Computed values

1. O1-NiO2 (P-3m1), P substitutional on Ni, 1 out of 9: HLE16 calculated widest gap in the density of states around E_F 0.989 eV, calculated E_LUMO − E_HOMO 0.000 eV
2. orthorhombic Hf2Fe2IrRhAlIn (I212121): PBEsol volume per atom 14.9 Å3/atom
3. orthorhombic Cu2SnS2Se (Cmc21): r2SCAN ρ_calc 5.118 g cm⁻³, average nearest-neighbor distance 2.341 angstrom, unit-cell edge length a 11.63 angstrom, cell length b 6.729 angstrom, unit-cell parameter c 6.447 angstrom, mean Cu–neighbor distance (4 nearest neighbors) 2.337 angstrom
4. tetragonal MgNbCo2(110) surface (P4/mmm), film thickness 8.6 Å: HSE06 (remark: doubtful) workfunction 4.19 eV
5. Sn3Se2S4 (P-1): SCAN (remark: doubtful: it includes the strain energy of another functional's geometry) formation energy from the elements -0.43 eV per atom
6. Bi3AsS3 (P21/m), (010) surface, 6.2 Å film: r2SCAN ionization potential 4.79 eV
7. tetragonal SrCaTi2O6 (I-42m): MACE-MPA-0 (machine-learned potential) (remark: doubtful: the cell and its end members may not have kept one structure) excess enthalpy over a mechanical mixture of I4/mcm CaTiO3 and I4/mcm SrTiO3 5.661 meV atom⁻¹
8. hexagonal Yb5Si3 (P63/mcm): MS-PBEl density of states N(E) averaged over approximately E_F ± 0.4 eV 0.835 states/eV per atom
9. CaIn2As2O7 (R32), Ir substituting for As, 1 in 6: MS1 (remark: doubtful: it includes the strain energy of another functional's geometry) energy of substitution 4.93 eV
10. rhombohedral CaLaAsSe(11-20) surface (R3m), film thickness 12.8 Å: BEEF-vdW ionization potential 4.10 eV
11. trigonal Cr2NbMoN4 (P3m1), neutral Cr monovacancy (site 2 of 2), simulation box of 32 atoms: HSE06 (remark: doubtful) highest spin moment of any atom 2.786 μ_B
12. tetragonal Ca5Pd4Ag(110) surface (P4/mmm), film thickness 5.0 Å: r2SCAN density of states N(E) averaged over approximately E_F ± 0.2 eV 0.388 states/eV per atom
13. monoclinic Sn4S4Se3Te (Cm), Bi substitutional on Sn (site 3 of 3), 1 out of 8: LDA energy of substitution 0.87 eV
14. monoclinic In2Ga2SSe3 (Pm), neutral Se-on-S antisite (next to 3 Ga), simulation box of 32 atoms: GW (G0W0@r²SCAN) calculated widest gap in the density of states around E_F 1.729 eV, calculated E_LUMO − E_HOMO 1.729 eV
15. monoclinic In3AlSb4 (C2/m): r2SCAN density of states N(E) averaged over approximately E_F ± 0.2 eV 0.579 states/eV per atom
16. tetragonal Mg8Bi(100) surface (I4/mmm), film thickness 4.9 Å: PBEsol E_surf 0.79 J/m2
17. Ga8PAs6Sb (Cm): MACE-MPA-0 (machine-learned potential) arithmetic mean of the Voigt and Reuss shear moduli 32.24 GPa, E_Hill 82.46 GPa, ν (Hill average) 0.279, Vickers hardness (empirical model) 4.869 GPa
18. orthorhombic Nb2MoReSe8 (Pmm2), neutral Re-on-Se antisite (site 2 of 4), simulation box of 24 atoms: optB88-vdW density of states N(E) averaged over approximately E_F ± 0.4 eV 0.386 states/eV per atom
19. YMnPdSi2 (I-4m2): PBEsol formation energy from the elements -0.80 eV per atom
20. tetragonal SrCuGaN(100) surface (P4/nmm), film thickness 7.5 Å: r²SCAN+SOC (remark: doubtful) density of states N(E) averaged over approximately E_F ± 0.2 eV 0.246 states/eV per atom
21. rhombohedral Co3PdNi3 (R3), Ag substitutional on Pd, 1 out of 4: BEEF-vdW density of states N(E) averaged over approximately E_F ± 0.4 eV 1.148 states/eV per atom, spin polarization near E_F -70.49 %, net spin magnetic moment per cell 28.62 μ_B, highest spin moment of any atom 1.753 μ_B
22. cubic Rh3Sn7 (Im-3m), neutral Sn monovacancy (7-fold site), simulation box of 40 atoms: SOGGA density of states N(E) averaged over approximately E_F ± 0.4 eV 0.386 states/eV per atom
23. Ru2Rh2Co3 (R3m): r2SCAN net spin moment 0.98 Bohr magnetons per atom
24. trigonal RuNi2Al3 (P-3m1): r2SCAN density of states N(E) averaged over approximately E_F ± 0.4 eV 0.490 states/eV per atom